DFT results

orthorhombic Sr2AuIn3 (space group Fmmm, #69) was studied in r2SCAN, where its absorptive part of the interband relative permittivity at 0.5 eV equals 24, its absorptive part of the interband relative permittivity at 0.75 eV equals 24, its absorptive part of the interband relative permittivity at 1 eV equals 25, its absorptive part of the interband relative permittivity at 1.25 eV equals 25, its absorptive part of the interband relative permittivity at 1.5 eV equals 19 and its absorptive part of the interband relative permittivity at 2 eV equals 15.
Within r2SCAN, cubic CuAgAuGa (space group F-43m, #216) is found to have an absorptive part of the interband relative permittivity at 0.5 eV of 59, an absorptive part of the interband relative permittivity at 0.75 eV of 32, an absorptive part of the interband relative permittivity at 1 eV of 10, an absorptive part of the interband relative permittivity at 1.25 eV of 4.9, an absorptive part of the interband relative permittivity at 1.5 eV of 2.8 and an absorptive part of the interband relative permittivity at 2 eV of 1.3.
tetragonal LaRh2GaAs (space group P4/nmm, #129) was studied in r2SCAN, where its absorptive part of the interband relative permittivity at 3 eV equals 13 and its absorptive part of the interband relative permittivity at 5 eV equals 8.0.
Within r2SCAN, tetragonal MgNbPd2 (space group P4/mmm, #123) is found to have an absorptive part of the interband relative permittivity at 3 eV of 13 and an absorptive part of the interband relative permittivity at 5 eV of 9.0.
Within r2SCAN+rVV10, La5IrS4 (space group I4/m) is found to have an absorptive part of the interband relative permittivity at 0.5 eV of 24, an absorptive part of the interband relative permittivity at 0.75 eV of 27, an absorptive part of the interband relative permittivity at 1 eV of 22, an absorptive part of the interband relative permittivity at 1.25 eV of 12, an absorptive part of the interband relative permittivity at 1.5 eV of 7.7 and an absorptive part of the interband relative permittivity at 2 eV of 3.9.
Within r2SCAN, orthorhombic La3Pt2Au3 (space group Cmcm, #63) is found to have an absorptive part of the interband relative permittivity at 3 eV of 12 and an absorptive part of the interband relative permittivity at 5 eV of 7.4.
Within r2SCAN, monoclinic Mg8Ir2In (space group C2/m, #12) is found to have an absorptive part of the interband relative permittivity at 0.5 eV of 105, an absorptive part of the interband relative permittivity at 0.75 eV of 62, an absorptive part of the interband relative permittivity at 1 eV of 36, an absorptive part of the interband relative permittivity at 1.25 eV of 35, an absorptive part of the interband relative permittivity at 1.5 eV of 29 and an absorptive part of the interband relative permittivity at 2 eV of 17.
Within r2SCAN, hexagonal SrLaPt8B2 (space group P6/mmm, #191) is found to have an absorptive part of the interband relative permittivity at 0.5 eV of 68, an absorptive part of the interband relative permittivity at 0.75 eV of 43, an absorptive part of the interband relative permittivity at 1 eV of 35, an absorptive part of the interband relative permittivity at 1.25 eV of 36, an absorptive part of the interband relative permittivity at 1.5 eV of 21 and an absorptive part of the interband relative permittivity at 2 eV of 21.